Computed values

Compound & System & Functional & Remark & Result \\
\hline
a 4-layer stack of InSe in AbbA BaaB AbbA BaaB stacking & sites lettered from the bottom, anions in capitals & rev-vdW-DF2 with spin-orbit coupling & not checked against measurements & valence band maximum relative to the vacuum above (at 0.17 of the way from Γ to M) -5.638 eV; share of the valence band maximum on layer 1 from the bottom 16 %; share of the valence band maximum on layer 2 from the bottom 34 %; share of the valence band maximum on layer 3 from the bottom 34 %; share of the valence band maximum on layer 4 from the bottom 16 %; conduction band minimum relative to the vacuum above (at Γ) -5.022 eV \\
a 5-layer stack of WS2 in AbA BcB AbA BaB AcA stacking & sites lettered from the bottom, anions in capitals & DFT-LDA & not checked against measurements & valence band maximum relative to the vacuum above -5.332 eV; conduction band minimum relative to the vacuum above -4.389 eV \\
stack of MoS2, MoS2 and WS2 (bottom to top) in AbA BaB CbC stacking & sites lettered from the bottom, anions in capitals, strained to a common lattice & rev-vdW-DF2 & not checked against measurements & valence band maximum relative to the vacuum above -5.491 eV; conduction band minimum relative to the vacuum above -4.401 eV \\
a stack of α-In2Se3-type Ga2Se3 (fourfold side up), α-In2Se3-type Ga2Se3 (fourfold side down) and α-In2Se3-type Ga2Se3 (fourfold side up) (bottom to top) in AcBbA BcCaB CbAaC stacking & sites lettered from the bottom, anions in capitals & rev-vdW-DF2 with spin-orbit coupling & not checked against measurements & valence band maximum relative to the vacuum above (at 0.33 of the way from Γ to M) -4.991 eV; share of the valence band maximum on layer 1 from the bottom 1 %; share of the valence band maximum on layer 2 from the bottom 74 %; share of the valence band maximum on layer 3 from the bottom 25 %; conduction band minimum relative to the vacuum above (at Γ) -4.402 eV; share of the conduction band minimum on layer 1 from the bottom 32 % \\
bilayer of WSSe (S-W-Se from the bottom) on MoSSe (Se-Mo-S from the bottom) in AbA CbC stacking & sites lettered from the bottom, anions in capitals, strained to a common lattice & HSE06 on r2SCAN+rVV10 geometries & not checked against measurements & valence band maximum relative to the vacuum above (at Γ) -5.026 eV; share of the valence band maximum on layer 1 from the bottom 42 %; share of the valence band maximum on layer 2 from the bottom 58 %; conduction band minimum relative to the vacuum above (at K) -3.646 eV; share of the conduction band minimum on layer 1 from the bottom 100 %; share of the conduction band minimum on layer 2 from the bottom 0.00 % \\
AbC BcA-stacked parallel HfSe$_2$ bilayer & sites lettered from the bottom, anions in capitals & DFT-LDA & not checked against measurements; rough, as the gap is nearly or fully closed & valence band maximum relative to the vacuum above -5.517 eV; conduction band minimum relative to the vacuum above -5.388 eV \\
5-layer stack of BN in Ab Bc Ab Ba Ab stacking & sites lettered from the bottom, anions in capitals & DFT-LDA & not checked against measurements & valence band maximum relative to the vacuum above -6.126 eV; conduction band minimum relative to the vacuum above -1.996 eV \\
3R-stacked bilayer MoSe$_2$ (AbA BcB) & under a vertical pressure of 0.5 GPa, sites lettered from the bottom, anions in capitals & r2SCAN+rVV10 & not checked against measurements & valence band maximum relative to the vacuum above (at Γ) -5.359 eV; share of the valence band maximum on layer 1 from the bottom 47 %; share of the valence band maximum on layer 2 from the bottom 53 %; conduction band minimum relative to the vacuum above (at K) -4.058 eV; share of the conduction band minimum on layer 1 from the bottom 100 %; share of the conduction band minimum on layer 2 from the bottom 0.00 % \\
a parallel bilayer of ZrS2 on H-MoTe2 in AbA BcA stacking & sites lettered from the bottom, anions in capitals, strained to a common lattice & rev-vdW-DF2 with spin-orbit coupling & not checked against measurements; rough, as the gap is nearly or fully closed & valence band maximum relative to the vacuum above (at K) -5.497 eV; share of the valence band maximum on layer 1 from the bottom 100 %; share of the valence band maximum on layer 2 from the bottom 0.00 %; conduction band minimum relative to the vacuum above (at M) -5.614 eV; share of the conduction band minimum on layer 1 from the bottom 3 %; share of the conduction band minimum on layer 2 from the bottom 97 % \\
AbA/BcB/CaC/AbA/BcB-stacked 5L WSe$_2$ & sites lettered from the bottom, anions in capitals & rev-vdW-DF2 & not checked against measurements & valence band maximum relative to the vacuum above -5.169 eV; conduction band minimum relative to the vacuum above -4.148 eV \\
antiparallel bilayer ZrSe$_2$ with AbC AcB stacking & under a vertical pressure of 2 GPa, sites lettered from the bottom, anions in capitals & optB86b-vdW & not checked against measurements & valence band maximum relative to the vacuum above -5.610 eV; conduction band minimum relative to the vacuum above -5.283 eV \\
parallel heterobilayer of SnS$_2$ on ZrS$_2$ with AbC AbC stacking & sites lettered from the bottom, anions in capitals, strained to a common lattice & HSE06 on r2SCAN+rVV10 geometries & not checked against measurements & valence band maximum relative to the vacuum above (at Γ) -7.119 eV; share of the valence band maximum on layer 1 from the bottom 99 %; share of the valence band maximum on layer 2 from the bottom 1 %; conduction band minimum relative to the vacuum above (at M) -5.193 eV; share of the conduction band minimum on layer 1 from the bottom 81 %; share of the conduction band minimum on layer 2 from the bottom 19 % \\
two-dimensional NbOBr$_2$ monolayer with the NbOI$_2$-type lattice & at -2% strain along the metal-oxygen chain axis with the other axis held, relaxed from a polar start & DFT-LDA & not checked against measurements; it has no polar well & valence band maximum relative to the vacuum above -5.873 eV; conduction band minimum relative to the vacuum above -5.190 eV \\
two-dimensional SnSe monolayer with the SnS-type lattice & at +2% biaxial strain, relaxed from a polar start & r2SCAN+rVV10 & not checked against measurements & valence band maximum relative to the vacuum above (at 0.78 of the way from Γ to X) -4.860 eV; conduction band minimum relative to the vacuum above (at 0.80 of the way from Γ to X) -3.280 eV \\
H-WSTe/MoSe$_2$ van der Waals bilayer (AbA BaB, upper layer ordered S-W-Te from the interface) & sites lettered from the bottom, anions in capitals, strained to a common lattice & r2SCAN+rVV10 & not checked against measurements & valence band maximum relative to the vacuum above (at Γ) -3.867 eV; share of the valence band maximum on layer 1 from the bottom 54 %; share of the valence band maximum on layer 2 from the bottom 46 %; conduction band minimum relative to the vacuum above (at 0.56 of the way from Γ to K) -3.063 eV; share of the conduction band minimum on layer 1 from the bottom 5 %; share of the conduction band minimum on layer 2 from the bottom 95 % \\
α-In$_2$Se$_3$-type In$_2$S$_3$ bilayer with AcBbA BcCaB stacking and the fourfold-coordinated cations of both layers next to the interface & sites lettered from the bottom, anions in capitals & optB86b-vdW & not checked against measurements; a layer's own planes slip at some shifts, so it may keep its form only by symmetry & valence band maximum relative to the vacuum above -7.144 eV; conduction band minimum relative to the vacuum above -6.209 eV \\